Simulation summary

With LAK on r2SCAN geometries, we obtain for an O atom (bonded to 1 In and 2 Ga at 1.85 to 2.35 Å) in amorphous 1:2:1 indium-gallium-zinc oxide (non-defective cell, melt-quench realization 5) (remark: such values missed their lab check; a learned potential made the glass) a ¹⁷O C_Q of 5.53 MHz.

With r²SCAN, we obtain for interstitial F at the coincidence interface of Si-terminated NiSi2(111) with Ta-terminated WC-type TaN(0001) (one solute atom per 0.88 nm², matched at 7:12 surface cells, rotated by 10.9°, TaN strained by -1% and -1%) (remark: not checked against measurements; an idealized interface, with no sites tried inside the TaN; the host has moments that may be an artifact; the conductor would break within itself first) a fracture-surface segregation energy of an interstitial solute relative to bulk NiSi2, solute on the NiSi2 side (negative if bound) of -4.14 eV.

With r2SCAN+rVV10//rev-vdW-DF2, we obtain for the reaction cyclo[CCHCHCHCH]* → cyclo[CCCHCHCH]* + H* on Si-terminated PtSi(011) (axes b < a < c) precovered with 12.7 Pt per nm² (surface cell area 1.58 nm²) (remark: the same calculation in rev-vdW-DF2 missed its lab check on clean surfaces' barriers; the layer has a lower arrangement that the search missed; the surface itself rearranges; counts from the reactant's rearranged layer; the top may be too high, as its layer is in a higher form than the reactant's; the layer is metastable) a ΔEa,app (covered − clean), with gas-phase reference states of -0.35 eV.

With G0W0@ωB97X-D3(BJ)//ωB97X-D3(BJ), we obtain for gaseous Ta(NEt)H3 (name: (ethylimido)trihydridotantalum) (remark: not checked against measurements) a binding energy of occupied level 7, counted from the highest, with levels of like energy grouped of 15.3 eV, a binding energy of occupied level 8, counted from the highest, with levels of like energy grouped of 16.0 eV, a binding energy of occupied level 9, counted from the highest, with levels of like energy grouped of 19.6 eV, a binding energy of occupied level 10, counted from the highest, with levels of like energy grouped of 22.9 eV and a binding energy of occupied level 11, counted from the highest, with levels of like energy grouped of 26.3 eV.

With rev-vdW-DF2//r2SCAN+rVV10, we obtain for the removal of one surface atom as CF2(g) on diamond(111), with one H on each top C atom, after adsorbing 2.3 HF per nm² (0.88 nm² surface cell) (remark: not checked against measurements; a rebuilt layer, which a real surface needn't reach; an upper bound) a ΔE_removal at the most favorable site found, with any ligands drawn from the surface of 6.13 eV.

With rev-vdW-DF2, we obtain for inward diffusion of P at the Si-terminated C49-TiSi2(021) surface (axes a < c < b, 1.2 P atoms/nm², from its most stable site on the surface to that up to 2.37 Å deep) (remark: not checked against measurements; the real surface would probably be partly covered by its own adatoms; the saddle leads to a state with a displaced host atom) an overall classical barrier height (ZPE excluded) of 3.59 eV, a shift in activation energy due to zero-point vibrations of 0.01 eV and a rate prefactor ν at 300 °C of 1.1e+12 s⁻¹.

With harmonic transition-state theory on r2SCAN+rVV10//rev-vdW-DF2, we obtain for O2(ad) → 2 O(ad) on the hfac-precovered Ru(0001) surface, 1.3 hfac per nm² (1.59 nm² cell, hfac: hexafluoroacetylacetonate) (remark: the same calculation in rev-vdW-DF2 missed its lab check on clean surfaces' barriers; no saddle was found on the path) a log10(k_rev/s⁻¹) at 300 °C, per site at unit coverages of -24.1.

With r2SCAN+rVV10, we obtain for the band of the torsion of OH bonded to B (mixed with the bend of OH bonded to Hf and Si; one mode per cell) at the reacting site after the step B-O-H* + Hf(NMe2)4 → B-O-Hf(NMe2)3* + HNMe2 (earlier: BCl3 binds at O-H and loses Cl as HCl, then H2O replaces the grafted group's Cl with OH, releasing HCl (twice)) on SiO2(101) (α-cristobalite, 4.9 single silanols/nm²) (cell area 1.6 nm²) (remark: such values missed their lab check in r2SCAN+rVV10; the product may have lower forms; less sure, as it couples to atoms that were held) a vibrational frequency in the harmonic approximation of 501 cm^-1.

With RPBE//rev-vdW-DF2, we obtain for SiH3CH3 adsorbed on Ru/Si-terminated CsCl-type RuSi(110) precovered with 3.1 PF3 per nm² (surface cell area 0.97 nm²) (remark: the same calculation in rev-vdW-DF2 missed its lab check on clean surfaces; it may split as it lands) a ΔE_ads (negative for stable adsorption) of -0.30 eV and a change in adsorbate binding energy from the clean surface (positive = weakened, negative = strengthened) of 0.59 eV.

Calculations on interstitial H in amorphous Sn-Zn oxide (Sn:Zn = 1:1) (155-atom sample no. 3) with r2SCAN + transition-state theory (remark: a learned potential made the glass; the activation energy is too high, to judge by measurements on In-Ga-Zn oxides) yield a log10 of the defect diffusion coefficient in cm²/s at 100 °C, with the Fermi level at the CBM and trapping at charge -1 of -15.6, a log10 of the defect diffusion coefficient in cm²/s at 200 °C, with the Fermi level at the CBM and trapping at charge -1 of -12.8, a log10 of the defect diffusion coefficient in cm²/s at 300 °C, with the Fermi level at the CBM and trapping at charge -1 of -11.0 and a log10 of the defect diffusion coefficient in cm²/s at 400 °C, with the Fermi level at the CBM and trapping at charge -1 of -9.7.

Calculations on a C atom (in C14H17Ru; bonded to H and 2 C, and to Ru of the surface) of reacted Ru(EtCp)2 (split into C14H17Ru (on Al and Ru) and H (on Ru)) on bare RuAl(110) (coverage 1.00 per nm²) with PBEsol ΔSCF on r2SCAN+rVV10 geometries (remark: not checked against measurements; other products may be lower) yield a core-level C 1s binding-energy shift (relative to C bonded to H, 2 C and Ru in gaseous Ru(EtCp)2, the higher in binding energy of 2 such, after adding the adsorbate-free surface's work function) of -1.24 eV.

With optB88-vdW//rev-vdW-DF2, we obtain for the reaction Ni(CH2CHCH2)(Cp)* + H* → Ni(Cp)* + CH3CHCH2* on Si-terminated NiSi2(111) precovered with 5.2 H per nm² (1.15 nm² cell) (remark: the same calculation in rev-vdW-DF2 missed its lab check on clean surfaces' barriers; the barrier may be too high, as the path starts above the reactants' lowest state; a lower path, on which other bonds change too, may exist; the path may rise further; only an estimate, as no saddle converged) an Ea relative to separately adsorbed reactants of 1.80 eV.

With PBEsol, we obtain for the band of the Si-H stretch of SiH bonded to two Ge and Si (one mode per cell) at the reacting site before the step H* + H* → H2(g) (at neighbouring atoms of two dimers in one row (Si-H and Si-H)) on otherwise clean Si0.25Ge0.75(001)-2×1 (2.5 nm² cell) (remark: not checked against measurements; rough, from few k-points) an in-plane infrared intensity Ix + Iy per cell of 8.4 km/mol.

With harmonic transition-state theory on r2SCAN+rVV10//rev-vdW-DF2, we obtain for the reaction Mo(C6H6)(CO)3* + O* → Mo(cyclo[CCHCHCHCHCH])(CO)3* + OH* on Mo(110) (remark: the same calculation in rev-vdW-DF2 missed its lab check on barriers; an adsorbate's ring lies on the surface, and has nearly left its metal) a log10(k_rev/s⁻¹) at 300 °C, per site at unit coverages of -0.5.

With HISS, we obtain for V_Ga near the interface of SiO2 on the polar faces of GaN (depth 6.0 Å in GaN, interface 1 = Ga-polar (0001) GaN meeting SiO2, 4 N nearest neighbours) (remark: one site in one model; the defect moves or rebonds away from this site; not converged with the cell's size; an unsure charge correction; the same calculation in HSE06 missed its lab check) a defect transition level (+4/+3) above EV of GaN of 0.62 eV and a defect transition level (+3/0) above EV of GaN of 1.34 eV.

With RPBE, we obtain for the symmetrical tilt grain boundary (30-31)[1-210] in hcp titanium (remark: not checked against measurements; may depend on the cell's size) a work of separation of 3.26 J m-2.

Calculations on an ordered monolayer of the alcohol C18H38O (R-OH → RO* + H*, R = octadecyl, H* on a surface anion) on clean rutile TiO2 (110) surface with rev-vdW-DF2 (remark: this kind of calculation missed its lab check; sensitive to the slab's thickness; at one density or more, not every molecule is bonded to the surface; at one density or more, protons moved, so the layer isn't quite the equation's product) yield a packing density with the lowest energy per molecule among 2.61, 3.49 and 5.23 of 3.49 molecules/nm².

With r²SCAN, we obtain for a Zn atom (bonded to 4 O; 3.24 Å from the defect) at an O vacancy with one H 4.0 Å away (charge -1; as H on metal; the missing O was bonded to 1 Ga and 2 Zn; the metals nearest to the vacant site are Zn at 1.4 Å, Zn at 1.7 Å, Ga at 2.1 Å, Ga at 3.1 Å and Zn at 3.2 Å) in gallium zinc oxide (amorphous, 1 Ga per 2 Zn) (remark: not checked against measurements; a learned potential made the glass; metals trap two of the electrons, and in HSE06 such forms are almost never as stable as charge +1; without the cell's charged background, about 0.2 eV higher per unit of positive charge; with the core hole its sign may differ) a Zn 1s binding energy shift in the initial-state approximation, relative to the Zn mean in the pristine film of 0.24 eV and a ΔEB(Zn 1s, initial state) with respect to the same site in the defect-free cell of -0.05 eV.

With a mean-field microkinetic model on r2SCAN+rVV10//rev-vdW-DF2 (worse than guessing on published processes), we obtain for the thermal ALD recipe for Mo5Si3 on silicon-terminated Mo5Si3(110) with Mo(N(CH3)2)4 dosed before SiH3Cl (doses: 10 Pa for 2 s then 100 Pa for 10 s, with 5 s purges) (remark: this model missed its lab check; growth from the precursor alone may be false; the model has no sink for the precursor's carbon, so any that stays limits growth; saturation is unsure, as dense layers rebuild the surface; no growth of Mo5Si3, with solid C favoured; that may be false, as this functional puts deposition too far uphill; the precursor alone deposits more if its residues can form a compound; not yet steady) a net Mo GPC at 300 °C of 0.092 atoms/nm² and a net Si GPC at 300 °C of 0.031 atoms/nm².

Calculations on an oxygen vacancy adjacent to an yttrium-for-zirconium substitution in HfZrO4 (Pc, no. 7) (ordered phase of the alloy, minimum-energy defect configuration at each q) with HSE06 (remark: not checked against measurements) yield a minimum principal component of the elastic dipole tensor, charge state +1, Fermi level at the valence band maximum (positive for expansion) of 3.1 eV, a P2 (principal elastic dipole components ordered P1 ≤ P2 ≤ P3, positive = expansive), q = +1, EF = E_VBM of 6.2 eV and a maximum principal elastic dipole, charge +1, EF − E_VBM = 0 (positive for expansion) of 9.7 eV.

Calculations on an O atom (bonded to 1 In and 2 Ga; 3.93 Å from the defect) at an O vacancy (charge +2; the missing O was bonded to 3 In; nearest metals In at 2.2 Å, In at 2.4 Å, In at 2.7 Å, Ga at 2.8 Å and Zn at 3.3 Å) in amorphous In-Ga-Zn oxide (In:Ga:Zn = 2:3:1) with HSE06 on r2SCAN geometries (remark: such values missed their lab check; a learned potential made the glass; the sign means little, as η is near 1) yield a ¹⁷O C_Q of -5.84 MHz.

Calculations on one impact of a neutral 50 eV Ar atom on bare Cu(111) (incident at 55° from the normal, on a line that passes 1.26 Å from Cu at the top and 0.38 Å from Cu at the top, slab at 0 K, depths below the host's highest atom, negative above it) with r2SCAN molecular dynamics (remark: one trajectory, not a mean) yield a potential energy gain after 0.8 fs of -0.03 eV, a potential energy gain after 5 fs of -0.03 eV, a potential energy gain after 9.2 fs of 0.01 eV, a potential energy gain after 13.4 fs of 0.13 eV, a potential energy gain after 17.6 fs of 0.47 eV and a potential energy gain after 21.8 fs of 1.35 eV.

With HSE06 on r2SCAN geometries, we obtain for an In atom (with a share of the trapped electrons; neighbours O at 2.08, 2.12, 2.19, 2.20 and 2.34 Å; nearest metal Ga at 3.07 Å; 2.19 Å from the defect) at an O vacancy with one H 4.4 Å away (charge -1; as H on metal; the missing O was bonded to 3 In; the metals nearest to the vacant site are In at 1.5 Å, In at 2.2 Å, Ga at 2.5 Å, In at 2.7 Å and In at 3.5 Å) in amorphous 3:1:2 indium-gallium-zinc oxide (remark: such values missed their lab check, which had only other elements; a learned potential made the glass; it may ionize in a larger cell; metals trap two of the electrons, and in HSE06 such forms are almost never as stable as charge +1; includes a lasting rearrangement of the glass) a C_Q(¹¹⁵In) of -301 MHz and a quadrupolar asymmetry of 0.40.

Calculations on a nickel-for-silicon substitution in sinoite (Si2N2O) (charge -2, spin 1, about C1 symmetry, nucleus: Si with 1 O at 1.65 Å and 3 N at 1.65 to 1.76 Å, 2.99 Å from the atom with the most spin) with HSE06 (remark: the isotropic part lacks core polarization) yield a ²⁹Si isotropic hf coupling (Axx + Ayy + Azz)/3 of 2.70 MHz and an anisotropic part b of the silicon-29 hyperfine interaction (where A∥ = a + 2b) of -0.43 MHz.